{"formula": "zirconium(IV) selenide (ZrSe2)", "sg": "No. 166", "case": "at a pressure of 2 GPa", "xc": "GFN1-xTB (tight binding)", "remark": "doubtful: it relaxed to a cell whose proportions differ from the given one's by over 8%", "V/N [Å³/atom]": 23.7}